Calculated properties

At the r²SCAN+rVV10 level, C₁₂H₁₃FO₄ (space group P2₁) shows a mean Bader charge (C) of 0.33 e, a mean Bader charge (H) of 0.11 e, a mean Bader charge (O) of -1.19 e and a mean Bader charge (F) of -0.69 e.
At the r2SCAN level, SrGaF5 (space group P212121) shows a mean Bader charge (Sr) of 1.77 e, a mean Bader charge (Ga) of 2.19 e and a mean Bader charge (F) of -0.79 e.
At the r²SCAN+U level, V₄O₇F₅ (space group P1) shows a mean Bader charge (V) of 2.37 e, a mean Bader charge (O) of -0.86 e and a mean Bader charge (F) of -0.69 e.
According to r²SCAN+U, Sr2YMoO6 (space group P21/c) has a mean Bader charge (Sr) of 1.62 e, a mean Bader charge (Y) of 2.19 e, a mean Bader charge (Mo) of 2.67 e and a mean Bader charge (O) of -1.35 e.
At the r2SCAN level, Na₂SrV₄O₁₂ (space group P4/nbm) shows a mean Bader charge (Na) of 0.90 e, a mean Bader charge (Sr) of 1.70 e, a mean Bader charge (V) of 2.26 e and a mean Bader charge (O) of -1.05 e.
According to r2SCAN, Ba₃Zn₂NpO₉ (space group P3̄m1) has a mean Bader charge (Ba) of 1.60 e, a mean Bader charge (Zn) of 1.40 e, a mean Bader charge (Np) of 2.82 e and a mean Bader charge (O) of -1.16 e.
According to r2SCAN, LaAu₂Si₂ (space group I4/mmm) has a mean Bader charge (La) of 1.60 e, a mean Bader charge (Au) of -0.86 e and a mean Bader charge (Si) of 0.06 e.
At the r²SCAN+rVV10 level, Na₃UGe₂Se₆ (space group C2/m) shows a mean Bader charge (Na) of 0.85 e, a mean Bader charge (U) of 1.98 e, a mean Bader charge (Ge) of 0.79 e and a mean Bader charge (Se) of -1.02 e.